DFT results

When Hf$_{3}$FePt$_{12}$ in P4/mmm is calculated with r2SCAN meta-GGA, the NN Fe–Pt separation is 2.77 Å, the nearest-neighbour Pt–Pt distance is 2.77 Å and the NN Hf–Pt separation is 2.79 Å. When In$_{2}$Zr$_{3}$OF$_{12}$ in R-3m is calculated with r2SCAN meta-GGA, the B/G is 2.08, the speed of longitudinal sound waves is 4.53 km s⁻¹, the speed of sound (transverse waves) is 2.45 km s⁻¹, the average elastic wave velocity v$_{m}$ is 2.73 km s⁻¹, the Debye temperature T$_{D}$ is 335 K and the minimal lattice thermal conductivity (k$_{min}$) is 0.89 W/m·K. We ran r2SCAN+rVV10 on CsRbAuAs in Ama2 and found that its NN Au–As separation is 2.50 Å, its NN Rb–As separation is 3.55 Å and its NN Cs–As separation is 3.62 Å. We ran r2SCAN meta-GGA on Sr$_{2}$Au$_{4}$In$_{3}$Bi in P-4m2 and found that its average Sr Bader charge is 1.47 e, its average Au Bader charge is -1.03 e, its average In Bader charge is 0.37 e and its average Bi Bader charge is 0.04 e. We ran r2SCAN meta-GGA on La$_{2}$MgCu$_{2}$ in P4/mbm (remark: metallic, and in good metals electrons carry most of the heat) and found that its electronic thermal conductivity LσT at room temperature (Wiedemann–Franz) is 9.2 W/m·K, its B/G is 3.23, its speed of longitudinal sound waves is 3.56 km s⁻¹, its speed of sound (transverse waves) is 1.67 km s⁻¹, its average elastic wave velocity v$_{m}$ is 1.87 km s⁻¹, its Debye temperature T$_{D}$ is 192 K and its minimal lattice thermal conductivity (k$_{min}$) is 0.45 W/m·K. We ran r2SCAN meta-GGA on Y$_{2}$Ir$_{3}$Al in R-3m and found that its mean Bader basin volume V$_{Bader}$ of Y is 14.2 Å^3, its mean Bader basin volume V$_{Bader}$ of Ir is 24.1 Å^3 and its mean Bader basin volume V$_{Bader}$ of Al is 6.2 Å^3. We ran r2SCAN meta-GGA on Ca$_{2}$PdAg in P2$_{1}$/m and found that its volume-normalised absorption cross-section of a small spherical particle in water over 400–700 nm is 34 μm²/μm³ and its volume-normalised absorption cross-section of a small spherical particle in water over 700–1350 nm is 6.6 μm²/μm³. We ran r2SCAN meta-GGA on iron trialuminide in Cmcm and found that its elastic shear modulus is 80.3 GPa, its elastic modulus (E) is 196 GPa, its Poisson's ratio is 0.22, its crystallographic density D$_{x}$ is 4.04 g/cm^3, its modulus of hydrostatic compression is 117 GPa and its universal anisotropic index is 0.29. As measured, FeAl3 (C2/m) has a Young's modulus of 136 GPa. As measured, FeAl3 (monoclinic, C2/m) has a density of 3.95 g/cm³.